DFT results

Within HSE06 on r²SCAN geometries, an O atom (of a hydroxyl; neighbours Ga at 1.84 Å (which has 4 O), Zn at 2.00 Å (5 O); H at 1.001 Å; 1.0 Å from the defect) at interstitial H (charge -1; as a hydroxyl; nearest metals Ga at 2.2 Å, In at 2.5 Å, Zn at 2.6 Å, Ga at 2.7 Å and Ga at 2.8 Å) in a-InGaZnO4 cooled at a rate of 3 × 10¹² K/s (remark: such values missed their lab check; a learned potential made the glass; it may ionize in a larger cell; metals trap two of the electrons, and in HSE06 such forms are almost never as stable as charge +1; includes a lasting rearrangement of the glass) is found to have a ¹⁷O quadrupole coupling C_Q (eQV_zz/h) of 6.16 MHz and a quadrupolar asymmetry parameter η_Q of 0.48.